Computed values

PET-OMat-S (machine-learned potential) gives AuGaTe2 in R-3m a mean atomic volume of 25.1 Å3/atom.

PBE gives SiGe3O8 in Cmmm a mean atomic volume of 9.2 Å3/atom.

PET-OMat-S (machine-learned potential) gives AgBr6Cs2Sb in P4/mmm a mean atomic volume of 37.7 Å3/atom.

SevenNet-l3i5+D3(BJ) (machine-learned potential) predicts that AlInN4Y2 in P-4m2 (+0.5% strain applied along the [100] axis) has a mean atomic volume of 14.9 Å3/atom.